First-principles data

DFT (PBEsol) gives a cubic BiNa3(110) slab (13.4-Å-thick slab) an avg. NN distance r_NN of 3.198 Å, a vertical distance between the film's topmost and bottommost nuclei of 11.33 Å and a shortest interatomic distance of 3.116 Å.
rev-vdW-DF2 predicts that a nanosheet of ordered SnS0.5Se0.5 [P21/m, #11] (1 layer thick) has an avg. NN distance r_NN of 2.680 Å, a thickness between the outermost atoms of 8.461 Å, a cell parameter a of 4.136 Å and a lattice parameter b of 4.378 Å.
DFT (PBE) gives a wurtzite AlAs(10-10) slab (14.0-Å-thick slab) an avg. NN distance r_NN of 2.451 Å, a vertical distance between the film's topmost and bottommost nuclei of 12.19 Å and a shortest interatomic distance of 2.375 Å.
DFT (LDA) predicts that a FeNi2Pt(110) slab [Pmmm, #47] (4.1-Å-thick slab) has an avg. NN distance r_NN of 2.409 Å, a vertical distance between the film's topmost and bottommost nuclei of 2.183 Å and a shortest interatomic distance of 2.371 Å.
DFT (PBE) predicts that an ordered Ta0.25Nb0.75(110) slab [Fm-3m, #225] (7.0-Å-thick slab) has an avg. NN distance r_NN of 2.811 Å, a vertical distance between the film's topmost and bottommost nuclei of 4.588 Å and a shortest interatomic distance of 2.792 Å.
DFT (PBE) gives a PtSi4(101) slab [P4/nbm, #125] (5.4-Å-thick slab) an avg. NN distance r_NN of 2.413 Å, a vertical distance between the film's topmost and bottommost nuclei of 4.092 Å and a shortest interatomic distance of 2.402 Å.
DFT (PBE) gives the (100) surface of Cd3Se2S [Imm2] (4.3 Å film) an avg. NN distance r_NN of 2.531 Å, a vertical distance between the film's topmost and bottommost nuclei of 2.728 Å and a shortest interatomic distance of 2.483 Å.
DFT (PBE) gives a (001) surface slab of FeO4Sr2 (about 12 Å thick, orientation given in the ordered crystal's axes, with magnesium in place of the outermost strontium) an avg. NN distance r_NN of 2.022 Å, a thickness between the outermost atoms of 9.987 Å and a distance from a substituted site to the nearest host atom in the film of 2.227 Å.